{"formula": "ordered PtGe0.5Si0.5(010)", "sg": "Pmc21", "case": "17.9 Å thick film", "xc": "LDA", "mean distance to the nearest neighbour [Å]": 2.399, "distance between the film's outermost nuclei [Å]": 16.45, "shortest distance between two atoms [Å]": 2.317}
{"formula": "orthorhombic-I HfO2(001)", "case": "5.0 Å thick film", "xc": "GGA-PBEsol", "mean distance to the nearest neighbour [Å]": 1.993, "distance between the film's outermost nuclei [Å]": 4.186, "shortest distance between two atoms [Å]": 1.934}
{"formula": "rock-salt LaSb(001)", "sg": "Fm-3m", "case": "19.4 Å thick film", "xc": "GGA-PBEsol", "mean distance to the nearest neighbour [Å]": 3.195, "distance between the film's outermost nuclei [Å]": 16.21, "shortest distance between two atoms [Å]": 3.140}
{"formula": "CoAuSi2(100)", "sg": "Pmn21", "case": "7.0 Å thick film", "xc": "GGA-PBEsol", "mean distance to the nearest neighbour [Å]": 2.270, "distance between the film's outermost nuclei [Å]": 5.793, "shortest distance between two atoms [Å]": 2.185}